Relaxed structures from a DFT study of these cases:
- W in place of one Al atom in the top plane of the Al-terminated NiAl(100) surface
- W in place of one Al atom 2.9 Å below the Al-terminated NiAl(100) surface
- W in place of one Al atom 5.7 Å below the Al-terminated NiAl(100) surface

They can include metastable forms, forms that only their symmetry keeps from distorting, and reference structures, such as a clean host or a free molecule. Many lattices were held, and may come from another functional. Learned potentials proposed many of the starting structures, and made any amorphous part.

A slab (39 Al, 32 Ni and 1 W atoms), relaxed in rev-vdW-DF2 with the first 24 atoms held:
72
Lattice="8.1419 0 0 0 8.1419 0 0 0 25" pbc="T T F"
Al 2.035 0 5.5
Al 6.106 0 5.5
Al 0 2.035 5.5
Al 4.071 2.035 5.5
Al 2.035 4.071 5.5
Al 6.106 4.071 5.5
Al 0 6.106 5.5
Al 4.071 6.106 5.5
Ni 0 0 6.939
Ni 4.071 0 6.939
Ni 2.035 2.035 6.939
Ni 6.106 2.035 6.939
Ni 0 4.071 6.939
Ni 4.071 4.071 6.939
Ni 2.035 6.106 6.939
Ni 6.106 6.106 6.939
Al 2.035 0 8.379
Al 6.106 0 8.379
Al 0 2.035 8.379
Al 4.071 2.035 8.379
Al 2.035 4.071 8.379
Al 6.106 4.071 8.379
Al 0 6.106 8.379
Al 4.071 6.106 8.379
Ni 0 0.001 9.845
Ni 4.071 0.001 9.832
Ni 2.037 2.035 9.832
Ni 6.105 2.035 9.832
Ni 0 4.07 9.844
Ni 4.071 4.07 9.832
Ni 2.036 6.106 9.845
Ni 6.106 6.106 9.845
Al 0 2.035 11.265
Al 4.071 2.036 11.261
Al 2.034 4.073 11.267
Al 6.108 4.073 11.267
Al 0 6.106 11.277
Al 4.071 6.107 11.265
Al 2.034 8.14 11.267
Al 6.108 8.14 11.267
Ni 0 0.015 12.703
Ni 4.071 0.015 12.686
Ni 2.051 2.036 12.686
Ni 6.092 2.036 12.685
Ni 0 4.054 12.702
Ni 4.071 4.057 12.686
Ni 2.052 6.106 12.703
Ni 6.09 6.106 12.703
Al 0 2.035 14.144
Al 0 6.103 14.12
Al 4.071 6.107 14.144
Al 2.063 0.027 14.162
Al 6.08 0.028 14.161
Al 4.072 2.036 14.175
Al 2.062 4.044 14.162
Al 6.08 4.043 14.162
Ni 0 4.096 15.532
Ni 2.006 6.106 15.529
Ni 6.136 6.106 15.529
Ni 0 8.109 15.526
Ni 4.072 0.012 15.731
Ni 2.046 2.037 15.728
Ni 6.098 2.036 15.73
Ni 4.071 4.064 15.729
Al 0.002 2.03 16.975
Al 4.071 2.037 17.02
Al 4.071 6.108 16.976
Al 1.939 4.169 17.097
Al 6.204 4.168 17.098
Al 1.939 8.046 17.095
Al 6.205 8.045 17.096
W 0 6.108 17.158

A slab (39 Al, 32 Ni and 1 W atoms), relaxed in rev-vdW-DF2 with the first 24 atoms held:
72
Lattice="8.1419 0 0 0 8.1419 0 0 0 25" pbc="T T F"
Al 2.035 0 5.5
Al 6.106 0 5.5
Al 0 2.035 5.5
Al 4.071 2.035 5.5
Al 2.035 4.071 5.5
Al 6.106 4.071 5.5
Al 0 6.106 5.5
Al 4.071 6.106 5.5
Ni 0 0 6.939
Ni 4.071 0 6.939
Ni 2.035 2.035 6.939
Ni 6.106 2.035 6.939
Ni 0 4.071 6.939
Ni 4.071 4.071 6.939
Ni 2.035 6.106 6.939
Ni 6.106 6.106 6.939
Al 2.035 0 8.379
Al 6.106 0 8.379
Al 0 2.035 8.379
Al 4.071 2.035 8.379
Al 2.035 4.071 8.379
Al 6.106 4.071 8.379
Al 0 6.106 8.379
Al 4.071 6.106 8.379
Ni 2.037 2.036 9.836
Ni 6.105 2.035 9.836
Ni 0 4.073 9.837
Ni 4.071 4.072 9.839
Ni 2.036 6.107 9.839
Ni 6.105 6.105 9.839
Ni 0 8.141 9.836
Ni 4.07 8.141 9.839
Al 2.033 0.003 11.265
Al 6.107 0 11.265
Al 0 2.036 11.269
Al 4.071 2.035 11.263
Al 2.035 4.071 11.265
Al 6.109 4.068 11.265
Al 0 6.107 11.263
Al 4.071 6.106 11.269
Ni 2.045 2.039 12.707
Ni 6.097 2.031 12.708
Ni 0.003 4.081 12.708
Ni 4.073 4.081 12.69
Ni 2.046 6.11 12.69
Ni 6.096 6.103 12.69
Ni 4.069 8.131 12.69
Ni 8.14 8.133 12.707
W 0 2.036 14.175
Al 4.07 2.035 14.16
Al 2.047 4.083 14.159
Al 6.1 4.074 14.16
Al 0 6.108 14.16
Al 4.071 6.106 14.15
Al 2.041 8.139 14.159
Al 6.096 8.128 14.159
Ni 2.044 2.045 15.661
Ni 6.095 2.025 15.657
Ni 0.004 4.083 15.655
Ni 4.076 4.086 15.663
Ni 2.053 6.116 15.658
Ni 6.091 6.096 15.662
Ni 4.066 8.124 15.66
Ni 8.138 8.134 15.66
Al 2.024 0.015 17.048
Al 4.071 2.034 17.016
Al 2.029 4.073 17.043
Al 6.119 4.054 17.048
Al 0.001 6.107 17.017
Al 4.071 6.106 17.042
Al 6.111 8.141 17.043
Al 8.14 2.039 17.077

A slab (39 Al, 32 Ni and 1 W atoms), relaxed in rev-vdW-DF2 with the first 24 atoms held:
72
Lattice="8.1419 0 0 0 8.1419 0 0 0 25" pbc="T T F"
Al 2.035 0 5.5
Al 6.106 0 5.5
Al 0 2.035 5.5
Al 4.071 2.035 5.5
Al 2.035 4.071 5.5
Al 6.106 4.071 5.5
Al 0 6.106 5.5
Al 4.071 6.106 5.5
Ni 0 0 6.939
Ni 4.071 0 6.939
Ni 2.035 2.035 6.939
Ni 6.106 2.035 6.939
Ni 0 4.071 6.939
Ni 4.071 4.071 6.939
Ni 2.035 6.106 6.939
Ni 6.106 6.106 6.939
Al 2.035 0 8.379
Al 6.106 0 8.379
Al 0 2.035 8.379
Al 4.071 2.035 8.379
Al 2.035 4.071 8.379
Al 6.106 4.071 8.379
Al 0 6.106 8.379
Al 4.071 6.106 8.379
Ni 0.017 0 9.849
Ni 4.053 0 9.85
Ni 2.035 2.047 9.843
Ni 6.106 2.053 9.85
Ni 0.012 4.071 9.843
Ni 4.059 4.071 9.843
Ni 2.035 6.094 9.843
Ni 6.106 6.089 9.85
Al 2.035 0 11.28
W 6.106 0 11.279
Al 0.006 2.041 11.278
Al 4.065 2.042 11.279
Al 2.036 4.071 11.278
Al 6.107 4.071 11.28
Al 0.006 6.1 11.278
Al 4.065 6.1 11.278
Ni 0.018 0 12.711
Ni 4.053 0 12.711
Ni 2.035 2.049 12.713
Ni 6.106 2.053 12.711
Ni 0.013 4.071 12.713
Ni 4.058 4.071 12.712
Ni 2.036 6.093 12.713
Ni 6.107 6.088 12.711
Al 2.035 0 14.179
Al 6.106 0 14.171
Al 0.005 2.04 14.171
Al 4.065 2.042 14.171
Al 2.036 4.071 14.174
Al 6.107 4.071 14.179
Al 0.006 6.1 14.171
Al 4.065 6.101 14.171
Ni 4.066 0.001 15.658
Ni 2.035 2.034 15.674
Ni 6.106 2.039 15.659
Ni -0.001 4.07 15.673
Ni 4.074 4.072 15.675
Ni 2.036 6.109 15.674
Ni 6.107 6.101 15.658
Ni 0.003 8.141 15.659
Al 2.035 0 17.038
Al 4.072 2.034 17.022
Al 8.14 2.032 17.022
Al 2.036 4.071 17.025
Al 6.107 4.071 17.038
Al 4.074 6.11 17.022
Al 8.141 6.107 17.022
Al 6.105 8.141 17.015
